Simulation summary

Zr3CoNi2Al3, thin film exposing the (10-10) face, thickness: approx. 12 Å, indexing: ordered cell, substitution: Fe for outermost Ni by PBEsol -> average nearest-neighbor distance 2.504 Å, vertical distance between the top and bottom atoms 10.26 Å, distance from a substituted site to the nearest host atom in the film 2.488 Å
PrAl2Si2 (P-3m1, #164), (10-11) facet, 12.7 Å slab by PBEsol -> average nearest-neighbor distance 2.561 Å, extent of the slab's atomic coordinates along the surface normal 10.57 Å, shortest nearest-neighbor distance 2.414 Å
Hf2CrSi2 (P4/mbm, #127), (100) facet, 12.8 Å slab by PBEsol -> average nearest-neighbor distance 2.516 Å, extent of the slab's atomic coordinates along the surface normal 11.67 Å, shortest nearest-neighbor distance 2.401 Å
Mg3Ir2Ag, thin film exposing the (110) face, thickness: approx. 11 Å, indexing: ordered cell, substitution: Cu for outermost Ag by PBEsol -> average nearest-neighbor distance 2.658 Å, vertical distance between the top and bottom atoms 9.209 Å, distance from a substituted site to the nearest host atom in the film 2.651 Å
CoNi3Si4 (Pmc21), (010) surface, 11.3 Å film by r2SCAN -> average nearest-neighbor distance 2.243 Å, extent of the slab's atomic coordinates along the surface normal 10.29 Å, shortest nearest-neighbor distance 2.161 Å
MgSn2Sb2 (Cmc2_1, #36), (110) facet, 9.1 Å slab by r2SCAN -> average nearest-neighbor distance 2.877 Å, extent of the slab's atomic coordinates along the surface normal 8.704 Å, shortest nearest-neighbor distance 2.755 Å
Ti3B3N (Cmcm, #63), (001) facet, 6.0 Å slab by r2SCAN -> average nearest-neighbor distance 1.925 Å, extent of the slab's atomic coordinates along the surface normal 4.656 Å, shortest nearest-neighbor distance 1.704 Å
IrCo7 (R-3m, #166), (11-20) facet, 5.1 Å slab by PBEsol -> average nearest-neighbor distance 2.347 Å, extent of the slab's atomic coordinates along the surface normal 3.811 Å, shortest nearest-neighbor distance 2.327 Å
ScMoC2 (P6_3/mmc, #194), (11-20) facet, 6.2 Å slab by r2SCAN -> average nearest-neighbor distance 1.969 Å, extent of the slab's atomic coordinates along the surface normal 4.668 Å, shortest nearest-neighbor distance 1.489 Å
Mg2Pd3Sn (P-3m1), (10-10) surface, 11.7 Å film by r2SCAN -> average nearest-neighbor distance 2.675 Å, extent of the slab's atomic coordinates along the surface normal 10.27 Å, shortest nearest-neighbor distance 2.558 Å
hexagonal Na3P (P6_3/mmc, #194), (10-10) facet, 4.3 Å slab by r2SCAN -> average nearest-neighbor distance 2.641 Å, extent of the slab's atomic coordinates along the surface normal 2.824 Å, shortest nearest-neighbor distance 2.569 Å
RuCu5 (C2/m, #12), (100) facet, 15.4 Å slab by r2SCAN -> average nearest-neighbor distance 2.488 Å, extent of the slab's atomic coordinates along the surface normal 13.95 Å, shortest nearest-neighbor distance 2.456 Å
ordered Mg0.25Zn0.75Se0.75Te0.25 (P3m1, #156), (11-20) facet, 8.2 Å slab by HSE06 -> average nearest-neighbor distance 2.457 Å, extent of the slab's atomic coordinates along the surface normal 6.989 Å, shortest nearest-neighbor distance 2.376 Å
Ba3In2Bi4 (C2/m), (010) surface, 7.4 Å film by r2SCAN -> average nearest-neighbor distance 3.147 Å, extent of the slab's atomic coordinates along the surface normal 5.503 Å, shortest nearest-neighbor distance 2.948 Å
NiF3 (R-3, #148), (11-20) facet, 4.8 Å slab by PBEsol -> average nearest-neighbor distance 1.774 Å, extent of the slab's atomic coordinates along the surface normal 4.437 Å, shortest nearest-neighbor distance 1.716 Å
CaPdSeO6 (P312, #149), (11-20) facet, 5.0 Å slab by HSE06 -> average nearest-neighbor distance 1.794 Å, extent of the slab's atomic coordinates along the surface normal 4.409 Å, shortest nearest-neighbor distance 1.630 Å
Ta4WC5 (I4/mmm, #139), (110) facet, 8.8 Å slab by r2SCAN -> average nearest-neighbor distance 2.133 Å, extent of the slab's atomic coordinates along the surface normal 7.088 Å, shortest nearest-neighbor distance 2.056 Å
CaCo2Si2, (100) film, about 10 Å thick, with Ni for the outermost Co by PBEsol -> average nearest-neighbor distance 2.372 Å, vertical distance between the top and bottom atoms 7.896 Å, distance from a substituted site to the nearest host atom in the film 2.205 Å
CaLaPd4Ga2 (P-6m2), (11-20) surface, 10.9 Å film by r2SCAN -> average nearest-neighbor distance 2.659 Å, extent of the slab's atomic coordinates along the surface normal 9.049 Å, shortest nearest-neighbor distance 2.519 Å
ZrAu2Al2 (P4/nmm), (100) surface, 6.1 Å film by r2SCAN -> average nearest-neighbor distance 2.616 Å, extent of the slab's atomic coordinates along the surface normal 4.875 Å, shortest nearest-neighbor distance 2.516 Å
LaPt2PdSi2 (P-3m1, #164), (11-20) facet, 10.5 Å slab by r2SCAN -> average nearest-neighbor distance 2.567 Å, extent of the slab's atomic coordinates along the surface normal 8.496 Å, shortest nearest-neighbor distance 2.370 Å
Ca3CrN3 (Cmcm, #63), (001) facet, 7.5 Å slab by r2SCAN -> average nearest-neighbor distance 2.036 Å, extent of the slab's atomic coordinates along the surface normal 4.994 Å, shortest nearest-neighbor distance 1.736 Å
TaV2Co5 (I4/mmm, #139), (100) facet, 5.4 Å slab by PBEsol -> average nearest-neighbor distance 2.368 Å, extent of the slab's atomic coordinates along the surface normal 3.781 Å, shortest nearest-neighbor distance 2.309 Å
Pb4SnSSe4 (C2/m), (010) surface, 4.3 Å film by r2SCAN -> average nearest-neighbor distance 2.768 Å, extent of the slab's atomic coordinates along the surface normal 2.222 Å, shortest nearest-neighbor distance 2.717 Å
Cu2CdGeSe4 (Pmn21), (010) surface, 13.7 Å film by HSE06 -> average nearest-neighbor distance 2.386 Å, extent of the slab's atomic coordinates along the surface normal 12.36 Å, shortest nearest-neighbor distance 2.247 Å
KBr3 (R-3m), (10-10) surface, 10.7 Å film by HSE06 -> average nearest-neighbor distance 2.698 Å, extent of the slab's atomic coordinates along the surface normal 10.50 Å, shortest nearest-neighbor distance 2.390 Å
ZrPd3 (I4/mmm), (100) surface, 7.9 Å film by r2SCAN -> average nearest-neighbor distance 2.743 Å, extent of the slab's atomic coordinates along the surface normal 5.963 Å, shortest nearest-neighbor distance 2.718 Å
In2Te3 (R-3c, #167), (0001) facet, 10.0 Å slab by r2SCAN -> average nearest-neighbor distance 2.955 Å, extent of the slab's atomic coordinates along the surface normal 6.903 Å, shortest nearest-neighbor distance 2.894 Å
TiTaAl, (10-10) film, about 8 Å thick, with In for the outermost Al by PBEsol -> average nearest-neighbor distance 2.632 Å, vertical distance between the top and bottom atoms 7.097 Å, distance from a substituted site to the nearest host atom in the film 2.729 Å
Sc2PTe2 (R-3m), sheet, 2 layers by r²SCAN+D3(BJ) -> average nearest-neighbor distance 2.754 Å, vertical distance between the top and bottom atoms 16.96 Å, average interlayer spacing 10.11 Å
RhPt2Zn, thin film exposing the (100) face, approximately 8 Å in thickness, {110}-oriented in the parent tetragonal frame, nickel in place of the outermost platinum by PBEsol -> average nearest-neighbor distance 2.521 Å, vertical distance between the top and bottom atoms 5.553 Å, distance from a substituted site to the nearest host atom in the film 2.463 Å
ScAgCuIn (F-43m, #216), (110) facet, 9.2 Å slab by r2SCAN -> average nearest-neighbor distance 2.786 Å, extent of the slab's atomic coordinates along the surface normal 7.195 Å, shortest nearest-neighbor distance 2.737 Å